Simulation summary

V_O near the orthorhombic HfO2(100)/amorphous SiO2 interface, 4.5 Å into the orthorhombic HfO2 from interface 1, at a site bonded to 3 Hf
functional: TASK
remark: one site in one model; the same calculation in HSE06 missed its lab check
transition level above valence band of orthorhombic HfO2 (+1/0): 3.91 eV
transition level above valence band of orthorhombic HfO2 (0/-2): 4.99 eV